Computed values

orthorhombic Hf2Sn3Ti3Zr in Amm2, orthorhombic; HSE06; volume 20 Å³/atom
trigonal H2PbS2 in P-3m1, trigonal; LDA; volume 19 Å³/atom
orthorhombic Co2FeTi2 in Immm, orthorhombic, ε_[001] = -1%, uniaxial; PBEsol; volume 13 Å³/atom
AsCl3 in R-3, at 6 GPa; r2SCAN+D3(BJ); volume 22 Å³/atom
Fe3Pt2Ni3 in R3m; r²SCAN; volume 13 Å³/atom
rhombohedral Ga5N4P in R3m, rhombohedral; SOGGA11; volume 13 Å³/atom
Ca2Ti2O5 in P4/mmm; PBEsol+U; volume 12 Å³/atom
monoclinic ClF (chlorine monofluoride) in P21/c, monoclinic; r2SCAN+D3(BJ); volume 18 Å³/atom
cubic Al3Pu in Pm-3m, cubic, under biaxial strain of +1.5% in the (001) plane; r²SCAN; volume 19 Å³/atom
Sc2Ti2O7 in Fd-3m, at 4 GPa; PBEsol; volume 10 Å³/atom
Ru3Ir2PdNi6 in Pmm2; HSE06; volume 12 Å³/atom
trigonal Hf4Se7Te in P3m1, trigonal; r2SCAN+D3(BJ); volume 26 Å³/atom